First-principles data

HfCoGa [P-62m], (10-11) surface by r²SCAN → surface formation energy 2.16 J/m²